Calculated properties

Within LAK on r²SCAN geometries, an O atom (neighbours Zn at 1.96 Å (which has 4 O), In at 2.08 Å (4 O), In at 2.13 Å (5 O), In at 2.46 Å (5 O); 2.51 Å from the defect) at an O vacancy (charge +2; the missing O was bonded to 1 In, 1 Ga and 1 Zn; nearest metals Ga at 2.0 Å, Zn at 2.1 Å, In at 2.3 Å, Ga at 2.6 Å and Ga at 3.3 Å) in amorphous InGaZnO₄ with a low mass density of 5.53 g cm⁻³ (remark: such values missed their lab check; a learned potential made the glass; includes a lasting rearrangement of the glass) is found to have a ¹⁷O C_Q of -3.39 MHz and an EFG asymmetry parameter η of 0.39.

An O atom (bonded to 2 In and 1 Ga; 2.71 Å from the defect) at an O vacancy holding one H (charge +1; as H on metal; the missing O was bonded to 2 In, 1 Ga and 1 Zn; nearest metals Ga at 2.0 Å, Zn at 2.2 Å, In at 2.4 Å, In at 2.6 Å and In at 2.8 Å) in amorphous In-Ga-Zn oxide (In:Ga:Zn = 4:1:1) was studied in HSE06 on r²SCAN geometries (remark: such values missed their lab check; a learned potential made the glass), where its ¹⁷O C_Q equals 5.26 MHz.